First-principles data

cubic Sc2O3 (Ia-3), substitutional Be impurity at the Sc site (Be_Sc), on the 24d site with 6 O neighbours at a mean 2.12 Å, with the pure elements as reservoirs; r²SCAN with HSE06 band edges (remark: not checked against measurements); defect formation energy at mid-gap 4.89 eV; ground-state defect charge for E_F − E_V = E_g/2 -1 e
InAlP2 (P-4m2), substitutional Li impurity at the In site (Li_In), with the pure elements as reservoirs; HSE06 hybrid DFT (remark: not checked against measurements); defect formation energy at mid-gap 0.86 eV; ground-state defect charge for E_F − E_V = E_g/2 -2 e; defect formation energy ΔH_D,q (q = 0, E_F = E_V) 2.25 eV; defect formation energy ΔH_D,q (q = -1, E_F = E_V) 2.53 eV; defect formation energy ΔH_D,q (q = -2, E_F = E_V) 3.12 eV
zincblende CdTe, substitutional P impurity at the Cd site (P_Cd), with the pure elements as reservoirs; r²SCAN+rVV10 with HSE06 band edges (remark: not checked against measurements); defect formation energy at mid-gap 2.91 eV; ground-state defect charge for E_F − E_V = E_g/2 1 e